Simulation summary

compound	symmetry	theory	energy of formation [eV/atom]
Sr2LaV2O7	P4bm	DFT-r2SCAN	-3.16